Computed values

formula	case	theory	remark	result
dissociation of adsorbed BH$_2$OC(CH$_3$)(CHC(CH$_3$)(O)) into adsorbed BHOC(CH$_3$)(CHC(CH$_3$)(O)) and an adsorbed H atom on the (10$\bar{1}$1) surface of Ru	-	rev-vdW-DF2	this method missed its lab check; a lower, chelated state may have been missed; further bonds break past the saddle; the top lies below the separated reactants or products	activation barrier relative to the adsorbed reactant -0.04 eV
dissociation of adsorbed CH$_2$C into adsorbed CHC and H on N-precovered Ir(111) (3.9 N atoms per nm²)	1.03 nm² cell	optB88-vdW//rev-vdW-DF2	the same calculation in rev-vdW-DF2 missed its lab check on clean surfaces' barriers	activation barrier relative to the adsorbed reactant 1.73 eV; E$_a$,rev (from separately adsorbed products) 0.80 eV; E$_{TS}$(covered) − E$_{TS}$(clean), both relative to the gas phase 0.63 eV
reaction Al(CH3CH(CH2)CH3)3* → Al(CH3CH(CH2)CH3)2* + CH3CH(CH2)CH3* on Al/Ni-terminated NiAl(110) precovered with 1.8 CH3CH(CH2)CH3 per nm²	1.64 nm² cell	r2SCAN+rVV10//rev-vdW-DF2	the same calculation in rev-vdW-DF2 missed its lab check on clean surfaces' barriers; an adsorbed state may be short-lived	activation barrier relative to the adsorbed reactant 0.02 eV
reaction Si2H6* → 2 SiH3* on Rh(111) precovered with 2.5 Me-amd per nm²	1.57 nm² cell, Me-amd: N,N'-dimethylacetamidinate	r2SCAN+rVV10//rev-vdW-DF2	the same calculation in rev-vdW-DF2 missed its lab check on clean surfaces' barriers; it may split as it lands; the path may rise further; only an estimate, as no saddle converged; the slab's lower magnetic state isn't used; further bonds break past the saddle	activation barrier relative to the adsorbed reactant 0.01 eV
reaction Al(CH3CH(CH2)CH3)3* → Al(CH3CH(CH2)CH3)2* + CH3CH(CH2)CH3* on Al-terminated θ-CuAl2(001) precovered with 1.6 dmap per nm²	1.83 nm² cell, dmap: 1-dimethylamino-2-propoxide	rev-vdW-DF2	this method missed its lab check on clean surfaces' barriers; the layer rearranges into a higher form than its reference, and a lower one may exist; an adsorbed state may be short-lived; it may split as it lands; the surface itself rearranges	activation barrier relative to the adsorbed reactant 0.41 eV
the reaction Al(C2H5)(Cp)* → Al(Cp)* + C2H5* on Al/Cu-terminated η2-CuAl(001) (axes b < c < a)	-	r2SCAN+rVV10//rev-vdW-DF2	the same calculation in rev-vdW-DF2 missed its lab check	activation barrier relative to the adsorbed reactant 0.27 eV
reaction Hf(NH3)(Cp)* → Hf(NH3)* + (Cp)* on Hf/N-terminated HfN(100)	-	r2SCAN+rVV10//rev-vdW-DF2	the same calculation in rev-vdW-DF2 missed its lab check; only an estimate, as no saddle converged	activation barrier relative to the adsorbed reactant 1.77 eV
the reaction Ni(CH2CHCH2)2* → Ni(CH2CHCH2)* + CH2CHCH2* on Ni-terminated δ-Ni2Si(100) (axes b < a < c) precovered with 13.4 Si per nm²	1.05 nm² cell	r2SCAN+rVV10//rev-vdW-DF2	the same calculation in rev-vdW-DF2 missed its lab check on clean surfaces' barriers; the surface itself rearranges	activation barrier relative to the adsorbed reactant 0.48 eV; apparent activation barrier, referenced to the gas-phase reactant -3.03 eV
reaction Ni(acac)2* → Ni(CH3C(O)CHC(CH2)O)(acac)* + H* on Ni/Si-terminated NiSi(111) precovered with 7.8 Ni per nm²	1.54 nm² cell, acac: acetylacetonate	optB88-vdW//rev-vdW-DF2	the same calculation in rev-vdW-DF2 missed its lab check on clean surfaces' barriers	activation barrier relative to the adsorbed reactant 1.08 eV; apparent activation barrier, referenced to the gas-phase reactant -1.91 eV
MoSi$_2$(110) surface step MoOBr$_2$(a) → MoBr$_2$(a) + O(a) (tetragonal phase, Mo/Si-terminated)	-	r2SCAN+rVV10//rev-vdW-DF2	the same calculation in rev-vdW-DF2 missed its lab check	activation barrier relative to the adsorbed reactant 0.94 eV
the reaction SiHCl3* → SiHCl2* + Cl* on Ru/Si-terminated CsCl-type RuSi(110) precovered with 6.2 CO per nm²	0.97 nm² cell	RPBE//rev-vdW-DF2	DFT didn't follow the whole path; the reactant is unbound in this method, so this means little	activation barrier relative to the adsorbed reactant 2.09 eV
dissociation of adsorbed MoO$_2$F$_2$ into adsorbed MoOF$_2$ and O on NH-precovered Mo(110) (10.7 NH per nm²)	1.12 nm² cell	RPBE//rev-vdW-DF2	the layer rearranges into a higher form than its reference, and a lower one may exist; the barrier may be too high, as the path starts above the reactants' lowest state; the saddle has no imaginary mode on a rigid slab; the saddle is mainly another motion than the bond's breaking	activation barrier relative to the adsorbed reactant 0.68 eV
elementary step CH$_3$NH* → CH$_3$N* + H* on the Si-terminated (210) surface of HfSi (cell with b < c < a)	-	RPBE//rev-vdW-DF2	-	activation barrier relative to the adsorbed reactant 0.97 eV
SiHCl$_3$(ads) → SiHCl$_2$(ads) + Cl(ads) on Mo$_3$Si(110) (Si termination, Si precoverage 8.9 nm⁻²)	1.35 nm² cell	RPBE//rev-vdW-DF2	the reactant is unbound in this method, so this means little	activation barrier relative to the adsorbed reactant 0.88 eV
reaction CHCHC* → CHCC* + H* on Si-terminated ZrSi$_2$(021) (axes c < a < b)	-	rev-vdW-DF2	this method missed its lab check; a much lower path may exist	activation barrier relative to the adsorbed reactant 1.46 eV
reaction Ti(C6H6)* → Ti(cyclo[CCHCHCHCHCH])* + H* on Si/Ti-terminated C54-TiSi2(131) (axes a < b < c)	-	optB88-vdW//rev-vdW-DF2	the same calculation in rev-vdW-DF2 missed its lab check	activation barrier relative to the adsorbed reactant 1.00 eV
reaction Mo(N(CH3)2)2* → Mo(CH3NCH2)(N(CH3)2)* + H* on Si-terminated Mo5Si3(110)	-	RPBE//rev-vdW-DF2	-	activation barrier relative to the adsorbed reactant 0.64 eV
the reaction CH4* → CH3* + H* on Si-terminated NbSi2(10-12) precovered with 15.6 Si per nm²	1.53 nm² cell	optB88-vdW//rev-vdW-DF2	the same calculation in rev-vdW-DF2 missed its lab check on clean surfaces' barriers; an adsorbed state may be short-lived; the layer has a lower arrangement that the search missed; the layer is metastable	activation barrier relative to the adsorbed reactant 2.03 eV
elementary step H$_2$* → 2 H* on the Co/Si-terminated (100) surface of CoSi bearing 17.9 preadsorbed H per nm²	1.17 nm² cell	rev-vdW-DF2	this method missed its lab check on clean surfaces' barriers; getting through the layer probably has a higher barrier	activation barrier relative to the adsorbed reactant 0.12 eV; E$_a$,rev (from separately adsorbed products) 0.09 eV; apparent activation barrier, referenced to the gas-phase reactant 0.05 eV
SiH$_3$Cl* → SiH$_3$* + Cl* on the Si-terminated tetragonal WSi$_2$(112) surface with 9.6 CO/nm² preadsorbed	1.24 nm² cell	optB88-vdW//rev-vdW-DF2	the same calculation in rev-vdW-DF2 missed its lab check on clean surfaces' barriers; the surface itself rearranges; the layer rearranges into a lower form than its reference; an adsorbed state may be short-lived; the layer has a lower arrangement that the search missed; counts from the reactant's rearranged layer; the top may be too high, as its layer is in a higher form than the reactant's; the search may have missed a lower arrangement of the layer; may include a further rebuilding of the surface; the layer is metastable	activation barrier relative to the adsorbed reactant 1.49 eV
ScCl$_3$* → ScCl$_2$* + Cl* on Al/Sc-terminated Al$_3$Sc(111) with 5.2 preadsorbed C$_2$H$_5$ per nm²	1.16 nm² cell	RPBE//rev-vdW-DF2	the saddle has no imaginary mode on a rigid slab; the layer rearranges into a higher form than its reference, and a lower one may exist; getting through the layer probably has a higher barrier	activation barrier relative to the adsorbed reactant 1.33 eV; apparent activation barrier, referenced to the gas-phase reactant 1.19 eV
surface reaction Al(N(CH$_3$)$_2$)Cl(ads) → AlCl(ads) + N(CH$_3$)$_2$(ads) on RuAl(110) with Al/Ru termination	-	rev-vdW-DF2	this method missed its lab check	activation barrier relative to the adsorbed reactant 0.48 eV
decomposition of CH$_2$C* to CHC* + H* over aluminum-terminated Al$_3$Ti(110) with preadsorbed carbon (10.7 atoms/nm²)	1.4 nm² cell	RPBE//rev-vdW-DF2	the surface itself rearranges; the layer rearranges into a lower form than its reference; the layer has a lower arrangement that the search missed; counts from the reactant's rearranged layer; may include a further rebuilding of the surface	activation barrier relative to the adsorbed reactant 0.71 eV